Calculated properties

compound	system	functional	remark	Gibbs free energy of the reactant complex relative to the separated reactants at 25 °C [kJ mol⁻¹]	Gibbs free energy of the first transition state (Si-O bond formation and H transfer) relative to the separated reactants at 25 °C [kJ mol⁻¹]	Gibbs free energy of the first intermediate (adduct) relative to the separated reactants at 25 °C [kJ mol⁻¹]	G$_{rel}$ of the 2nd TS (H transfer, 25 °C, reference: reactants at infinite separation) [kJ mol⁻¹]	G(INT2, adduct) − G(separated reactants) at 25 °C [kJ mol⁻¹]	ΔG‡ for H transfer via TS3 measured from the separated reactants at 25 °C [kJ mol⁻¹]
SiF$_{3}$–OSiH$_{3}$ + H$_{3}$O⁺(aq) (Si–O acid hydrolysis, SiO$_{2}$ cluster model)	1 M etchant, 3 more waters treated explicitly, associative channel	r2SCAN-D4/SMD//B3LYP-D4	this method missed its lab check; probably too high, as the hydronium must stay beside the bond	33.0	51.7	47.9	57.3	51.8	52.2